Simulation summary

[r2SCAN meta-GGA] La16Au23Al7SiI (P1): formation energy = -0.85 eV/atom
[HSE06 hybrid DFT] Cu4TiSe4 (I-42m): formation energy = -0.66 eV/atom
[r2SCAN+U] SrCa16Cu31O63F (P1): formation energy = -1.52 eV/atom
[r2SCAN meta-GGA] Mg2TiO4 (P4_122): formation energy = -3.16 eV/atom [lab value: Mg2TiO4 (Fd-3m): formation enthalpy -2164 kJ/mol (298 K)]
[r2SCAN+rVV10] TaBr3 (Pm-3m): formation energy = -0.99 eV/atom
[r2SCAN+rVV10] Zn4Te3Se (P-43m): formation energy = -0.59 eV/atom
[r2SCAN meta-GGA] Ca4Cd3ZnHf8O24 (Pmc21): formation energy = -3.22 eV/atom
[r2SCAN+rVV10] Y4Si9 (P-6): formation energy = -0.55 eV/atom
[r2SCAN meta-GGA] Ta3VP4 (Pmm2): formation energy = -0.97 eV/atom
[r2SCAN+U] Rb2CrO4 (Fddd): formation energy = -2.05 eV/atom [lab value: Rb2CrO4 (orthorhombic, Pnma): formation enthalpy -1411 kJ/mol, or -2.089 eV/atom (298 K)]
[r2SCAN meta-GGA] 3R-CuScO2: formation energy = -2.59 eV/atom
[r2SCAN meta-GGA] LaInSbN (R3m): formation energy = -0.89 eV/atom
[r2SCAN+rVV10] CsLa2ThSb2Te2 (R-3m): formation energy = -1.53 eV/atom
[r2SCAN+rVV10] Cs4Ca3I10 (I4/mmm): formation energy = -1.83 eV/atom
[r2SCAN meta-GGA] CsSiC3 (P-3m1): formation energy = -0.04 eV/atom
[r2SCAN meta-GGA] Pt5AgP (P4/mmm): formation energy = -0.22 eV/atom